Simulation summary

Calculations on wz-Al0.67Sc0.33N:Zn,Ti with 4.17% Zn and 4.17% Ti as percentages of all cation sites (unstressed, disorder represented by a single Al28Sc16Ti2Zn2N48 quasirandom cell) with HSE06 hybrid DFT yield an open-circuit longitudinal sound velocity along the c axis of 8.45 km s⁻¹.
With r2SCAN meta-GGA, we obtain for wurtzite-type GaN with gadolinium substituted on 4.17% of the cation sites (unstressed, disorder represented by a single Ga46Gd2N48 quasirandom cell) (remark: not checked against measurements) an open-circuit longitudinal sound velocity along the c axis of 7.72 km s⁻¹.
Calculations on wurtzite-type GaN with yttrium substituted on 8.33% of the cation sites ((0001)-oriented film at +1% biaxial strain, single Ga44Y4N48 special quasirandom structure) with DFT (PBEsol) (remark: not checked against measurements) yield an open-circuit longitudinal sound velocity along the c axis of 7.27 km s⁻¹.
Calculations on wurtzite-type AlN with ytterbium substituted on 8.33% of the cation sites (unstressed, disorder represented by a single Al44Yb4N48 quasirandom cell) with HSE06 hybrid DFT yield an open-circuit longitudinal sound velocity along the c axis of 9.40 km s⁻¹.